First-principles data

1. PbBiMn2AlO8 in Cm, No. 8: r2SCAN+rVV10 enthalpy of formation -2.1 eV atom⁻¹
2. HgRh2S4 in Fd-3m, No. 227: DFT-r2SCAN enthalpy of formation -0.5 eV atom⁻¹
3. K2Zn2Ga7P9 in Imm2: r2SCAN+rVV10 enthalpy of formation -0.5 eV atom⁻¹
4. Na2CuAs in Cmcm, No. 63: DFT-r2SCAN enthalpy of formation -0.5 eV atom⁻¹
5. Li2Nb4O11 in C2/c, No. 15: DFT-HSE06 enthalpy of formation -2.7 eV atom⁻¹
6. Ba26EuGe12O3 in I4/m, No. 87: DFT-r2SCAN enthalpy of formation -0.9 eV atom⁻¹
7. MnSn3O8 in Pmmm, No. 47: r2SCAN+rVV10 enthalpy of formation -1.9 eV atom⁻¹
8. Tl2CoTeO7 in Imma, No. 74: r2SCAN+U enthalpy of formation -1.1 eV atom⁻¹
9. Zr2Se in Pnnm: r2SCAN+rVV10 enthalpy of formation -1.1 eV atom⁻¹
10. diphosphorus trioxide (P2O3) in P2_1, No. 4: HSE06+D3 enthalpy of formation -1.7 eV atom⁻¹; vs lab value: P4O6 (P21/m): formation enthalpy -1640.1 kJ/mol (298 K)
11. Mg2CdTe3 in Pnnm, No. 58: r2SCAN+rVV10 enthalpy of formation -0.8 eV atom⁻¹
12. potassium cuprate(III) (KCuO2) in Cmcm, No. 63: r2SCAN+rVV10 enthalpy of formation -1.2 eV atom⁻¹